| crystal | symmetry | case | functional | result |
|---|---|---|---|---|
| β-Ge3N4 | P63/m | +1.5% biaxial strain in the (0001) plane | PET-OMAD-S (machine-learned potential) | strain energy E_s 6.830 meV/atom; avg. in-plane stress (+ = tension) 5.777 GPa |
| rutile tin dioxide | P4₂/mnm | +2% isotropic strain within the (001) plane | PBE+D3 | strain energy E_s 7.794 meV/atom; avg. in-plane stress (+ = tension) 4.752 GPa |
| monoclinic In₃GaN₄ | Pm | [001]–[010] shear strain: +4.5% | LDA | strain energy E_s 5.750 meV/atom; shear stress τ 2.869 GPa |
| orthorhombic MgZnO₂ | Pmn2₁ | -1.6% uniaxial deformation along [001] | PET-MAD-S 1.6 (machine-learned potential) | strain energy E_s 0.998 meV/atom; stress along the uniaxial loading direction (positive for tension) -1.631 GPa |